DFT results

formula	symmetry	system	theory	remark	result
Ta2FeOsAl2	C2/m	-	r²SCAN	-	theoretical E_gap 0.00 eV
Na3InGa2O6	C2/m	interstitial H	the study of a defect in HSE06 (with r²SCAN+rVV10's lattice and size correction)	-	H_i donor depth below the CBM, calculated with the HSE06 hybrid functional 0.33 eV; E_A − E_VBM of the defect (HSE06) 4.14 eV; HSE06-calculated depth ΔE of the deepest defect level from the closer of E_c and E_v 0.33 eV; HSE06 ΔE_form(H_i, q = +1) at the top of the valence band with the chemical potential taken from H2 gas -1.42 eV
NaLaSe2	R-3m	-	DD-r²SCANH with spin-orbit coupling	-	theoretical E_gap 3.33 eV
HgBe3Br6	R-3	-	r²SCAN+rVV10	-	bulk modulus B_0 11 GPa
TiTaCN	P63mc	-	r²SCAN	-	density ρ 10.28 g/cm3; energy relative to competing phases 38 meV per atom; cohesive energy E_c 7.54 eV per atom; total density of states (TDOS) at E_F 0.12 per eV per atom
TaMo2N4	P-3m1	-	r²SCAN	-	volume per atom 11.2 Å³ per atom
NaAgMoO4	Imma	-	r²SCAN	-	density ρ 4.98 g/cm3; energy relative to competing phases -1 meV per atom; cohesive energy E_c 4.77 eV per atom
Be2Si2As3P	C2	-	r²SCAN+rVV10	-	formation energy per atom -0.33 eV per atom
Pd3PtAl3Ge	R3	(10-11) surface	r²SCAN	-	E_ads(H) from r2SCAN -0.25 eV; E_ads(S) from r2SCAN -1.19 eV; r2SCAN-calculated ΔΔE_ads(H − S) 0.94 eV
Rb2ZnSnTe4	I-42m	-	the study of doping limits (r²SCAN+rVV10, against HSE06's band edges)	-	n-type Fermi-level pinning position below the conduction band edge -0.11 eV
YScSb	P4/nmm	-	r²SCAN+rVV10	the magnetic order is undecided	magnetization M 0.11 μ_B/atom
TlCu(SO4)(OH)	P21/m	-	r²SCAN+U+rVV10	-	density ρ 5.62 g/cm3; energy relative to competing phases -8 meV per atom
Li3YN2	Ia-3	(111) surface	r²SCAN	-	surface energy 1.04 J/m²
HoPaO4	P4/mmm	-	r²SCAN	-	density ρ 10.01 g/cm3
K2NaInSb2	Ibam	-	r²SCAN	-	ion-clamped dielectric constant (r²SCAN) 7.47
NiIr11PtCdSn12Bi2	P3m1	-	r²SCAN	-	⟨γ⟩_Wulff 0.64 J/m²; fractional area of the dominant set of symmetry-equivalent faces on the Wulff polyhedron 62 %; flatness of the equilibrium crystal shape 2.94; equilibrium crystal shape (ECS) elongation 1; sphericity of the Wulff shape 0.72; formation energy of a 5 nm nanoparticle -0.077 eV per atom
NaCa5Cu6P5Te	Cm	-	r²SCANh	-	formation energy per atom -0.93 eV per atom
Mg2ZnO3	Pnma	-	r²SCAN+rVV10	-	volume per atom 9.3 Å³ per atom
AgCd26Se26At	F-43m	-	HSEsol	-	formation energy per atom -0.69 eV per atom
MgGaGeN3	P3m1	-	HSE06	-	theoretical direct gap E_g^dir 2.82 eV; theoretical E_g (with SOC) 2.82 eV
Fe7B2	Cmmm	-	r²SCAN	-	volume per atom 10.2 Å³ per atom
Cu2Al2Te3Se	P2221	-	derived from a search for surface states (r²SCAN)	may differ on a face or cut of like energy	semi-local surface gap normalised to the bulk value, E_g,surf/E_g,bulk 81 %
Hf3Al3N	Fd-3m	-	r²SCAN	-	equilibrium crystal shape (ECS) elongation 1; flatness of the equilibrium crystal shape 1; ⟨γ⟩_Wulff 1.90 J/m²; formation energy of a 5 nm nanoparticle -0.640 eV per atom; sphericity of the Wulff shape 0.98
Cu2SnSb2	P63/mmc	-	r²SCAN	-	density ρ 7.59 g/cm3; cohesive energy E_c 3.10 eV per atom; total density of states (TDOS) at E_F 0.397 per eV per atom